First-principles data

bcc W(100) on a Cu(100) substrate, coincidence cell 4 | r2SCAN+rVV10 | work of separation W_sep: 4.11 J/m² | minimum atom–atom distance between film and substrate: 2.45 Å | work function of W minus that of Cu: -0.473 eV
Na(110) on an AlN(10-10) substrate, coincidence cell 2 | r2SCAN+rVV10 (remark: this method failed a lab check: work of separation) | work of separation W_sep: 0.995 J/m²
Nb5N6(10-12) on a PbSb2O6(10-11) substrate | r2SCAN+rVV10 (remark: this method failed a lab check: work of separation) | work of separation W_sep: 2.41 J/m²
I4/mmm La2BiO2(101) on P63mc CdSe(10-10) | r2SCAN+rVV10 (remark: this method failed a lab check: work of separation) | work of separation W_sep: 0.842 J/m²
P4mm BaTiO3(100) on R-3m Ba3Nb2O8(01-12) | r2SCAN+rVV10 | work of separation W_sep: 1.30 J/m² | minimum atom–atom distance between film and substrate: 1.87 Å | potential step due to the interface dipole: 1.31 eV
LiI(100) on a SrCuAs(10-10) substrate | r2SCAN+rVV10 | work of separation W_sep: 0.531 J/m² | minimum atom–atom distance between film and substrate: 2.65 Å | potential step due to the interface dipole: -0.651 eV
Sb2Te3(0001) on a Si3Ge(112) [diamond structure (110)] substrate | r2SCAN+rVV10 | work of separation W_sep: 0.738 J/m² | minimum atom–atom distance between film and substrate: 2.59 Å | potential step due to the interface dipole: -0.141 eV
YAlO3(100) on a Zn3Mo2O9(001) substrate | r2SCAN+rVV10 | work of separation W_sep: 1.41 J/m² | minimum atom–atom distance between film and substrate: 1.89 Å | potential step due to the interface dipole: -0.369 eV
BaF2(111) on a CaMg2As2(0001) substrate, coincidence cell 2 | r2SCAN+rVV10 | work of separation W_sep: 0.617 J/m² | minimum atom–atom distance between film and substrate: 1.91 Å | potential step due to the interface dipole: -1.20 eV
rhombohedral Al2O3(0001) on a Sb2Te3(0001) substrate | r2SCAN+rVV10 | work of separation W_sep: 0.370 J/m² | minimum atom–atom distance between film and substrate: 2.95 Å | potential step due to the interface dipole: 0.789 eV
CaF2(111) on a PbTi3O7(001) substrate | r2SCAN+rVV10 | work of separation W_sep: 1.11 J/m² | minimum atom–atom distance between film and substrate: 2.03 Å | potential step due to the interface dipole: -0.901 eV
trigonal La2O3(0001) on a SrTiO3(100) substrate | r2SCAN+rVV10 | work of separation W_sep: 1.25 J/m² | minimum atom–atom distance between film and substrate: 1.90 Å | potential step due to the interface dipole: -0.345 eV